Calculated properties

When Mn on Al's site in α-Al2O3 in R-3c (net spin 4 μB at charge 0 and 5 μB at charge -1) is calculated with HISS, the mass-weighted displacement ΔQ between the charge states (0/-1) is 2.04 amu^½ Å and the largest displacement of an atom between the charge states (0/-1) is 0.18 Å. We ran binary-encounter-Bethe (BEB) theory on G0W0 levels//ωB97X-D3(BJ) on gaseous SnHI2 (name: hydridodiiodotin) (remark: this method missed its lab check) and found that its peak total electron-impact ionization cross section is 16.2 Å². We ran binary-encounter-Bethe (BEB) theory on G0W0 levels//ωB97X-D3(BJ) on gaseous Y(NH2)(NEtMe)2 (name: amidobis(ethylmethylamido)yttrium) (remark: not checked against measurements) and found that its total electron-impact ionization cross section at 50 eV is 30.7 Å², its total electron-impact ionization cross section at 70 eV is 32.1 Å², its total electron-impact ionization cross section at 100 eV is 31.1 Å², its total electron-impact ionization cross section at 200 eV is 24.4 Å², its total electron-impact ionization cross section at 500 eV is 14.2 Å² and its total electron-impact ionization cross section at 1000 eV is 8.58 Å². We ran LC-ωPBE-D3(BJ)/SMD//B3LYP-D4 on the scission of the Si-N bond of Si(NH2)2F-N(SiH3)2 (a Si3N4 model cluster) by H2PO4⁻ in aqueous solution (1 M etchant, 3 more waters treated explicitly, associative channel) (remark: this method missed its lab check; the change with temperature is unreliable; probably overstates the barrier, as another protonated group would leave first; ωB97M-V's Si-N barriers are far below those from measured etch rates) and found that its log10 of the Eyring rate per bond in s⁻¹ (80 °C, 1 mol/L of etchant) is 4.5 and its log10 of the Eyring rate per bond in s⁻¹ (160 °C, 1 mol/L of etchant) is 6.0.